DFT results

a fit to the RPA's screening (on r2SCAN's bands) run on cubic ordered Mg0.75Zn0.25Te (P-43m) finished: reciprocal screening length = 1.10 Å⁻¹
a fit to the RPA's screening (on r2SCAN's bands) run on cubic ZnO (F-43m) finished: reciprocal screening length = 1.39 Å⁻¹
a fit to the RPA's screening (on r2SCAN's bands) run on rhombohedral Ca2Pb3O8 (R-3m) finished: reciprocal screening length = 1.32 Å⁻¹
a fit to the RPA's screening (on r2SCAN's bands) run on monoclinic BiScO3 finished: reciprocal screening length = 1.37 Å⁻¹
a fit to the RPA's screening (on r2SCAN's bands) run on K2Cd3F8 (R-3m) finished: reciprocal screening length = 1.38 Å⁻¹
a fit to the RPA's screening (on r2SCAN's bands) run on orthorhombic La2HgO4 (Pnma) finished: reciprocal screening length = 1.32 Å⁻¹
a fit to the RPA's screening (on r2SCAN's bands) run on monoclinic ZnH4C4O4 (C2/c) finished: reciprocal screening length = 1.39 Å⁻¹
a fit to the RPA's screening (on r2SCAN's bands) run on xenotime-type ScAsO4 finished: reciprocal screening length = 1.44 Å⁻¹